DFT results

HSE06 hybrid DFT predicts that SH on Se's site in free-standing monolayer InSe (remark: a carrier spreads over the cell; such sites, shapes and spins missed their lab check) has a total spin moment, charge state 0 of 1 μB.
HSE06 hybrid DFT predicts that a Si dangling bond (backed by two O and one Si) with Sb in place of the Si near the interface of SiO2 on Si(110) (1.4 Å into the amorphous SiO2 from interface 1) (remark: one site in one model) has a spin-only total magnetic moment of the supercell, charge state 0 of 0.00 μB, a minimum bond length at the Sb atom (Sb–O bond), charge state 0 of 1.935 Å and an IAO partial charge on Sb (charge state 0) of 1.18 e.
HSE06 hybrid DFT gives free-standing 2H-WS2 monolayer with an adsorbed Hf atom (remark: the same atoms are lower as another defect; the spin is unsure; such sites, shapes and spins missed their lab check) a total spin moment, charge state 0 of 4 μB.
HSE06 hybrid DFT predicts that defect complex of an oxygen vacancy and an added nitrogen atom near the a-Al2O3/a-InGaZnO4 heterointerface (5.1 Å into the amorphous Al2O3 from interface 1) (remark: one site in one model) has a spin-only total magnetic moment of the supercell, charge state -1 of 0.00 μB, a minimum bond length at the N atom (N–Al bond), charge state -1 of 1.83 Å and an IAO partial charge on N (charge state -1) of -1.12 e.
HSE06 hybrid DFT gives nickel interstitial embedded in the layer of an unsupported 1T-SnS2 monolayer (remark: the same atoms are lower as another defect; may be a broken-symmetry spin state; such sites, shapes and spins missed their lab check) a total spin moment, charge state +2 of 0.0 μB.
HSE06 hybrid DFT predicts that an O vacancy near the interface of amorphous HfO2 on amorphous In3GaZn2O8 (2.1 Å into the amorphous HfO2 from interface 2, at a site bonded to 4 Hf) (remark: one site in one model) has a spin-only total magnetic moment of the supercell, charge state +2 of 0.00 μB and a d_min(Hf–Hf) across the vacancy, q = +2 of 3.55 Å.
HSE06 hybrid DFT predicts that W adatom (on S face) on free-standing Janus 2H-WSSe monolayer (remark: the same atoms are lower as another defect; such sites, shapes and spins missed their lab check) has a total spin moment, charge state +2 of 0.0 μB, a total spin moment, charge state +1 of 1 μB, a total spin moment, charge state 0 of 0.0 μB, a total spin moment, charge state -1 of 1 μB and a total spin moment, charge state -2 of 0.0 μB.
HSE06 hybrid DFT gives H interstitial (H_i) near the interface, o-Hf0.5Zr0.5O2(100) on a-SiO2 (2.8 Å into the amorphous SiO2 from interface 2, bonded to 1 O at charge +1, bonded to 1 Si + 1 Zr at charge -1) (remark: one site in one model; its depth differs with its charge) a spin-only total magnetic moment of the supercell, charge state -1 of 0.00 μB, a minimum bond length at the H atom (H–Si bond), charge state -1 of 1.623 Å and an IAO partial charge on H (charge state -1) of -0.28 e.